DFT results

L12 Ni$_3$Ge, Sb dopant on a Ni site, 16.7% Sb substitution by PBEsol → DOS near E$_F$ (about ±0.4 eV) 0.637 states/eV per atom
B8 aluminum monophosphide, Te dopant on a P site, 1 in every 18 substituted by LDA (remark: doubtful: it includes the strain energy of another functional's geometry) → energy of substitution 0.46 eV
Al$_3$In$_3$PSb$_5$ (P3m1), neutral In monovacancy (next to 4 Sb), supercell size: 36 atoms, reference: pure elements by PBEsol (remark: doubtful: it includes the strain energy of another functional's geometry) → energy of formation 1.73 eV
Nb2SiSSe (P3m1) by r2SCAN → computed band gap 0.00 eV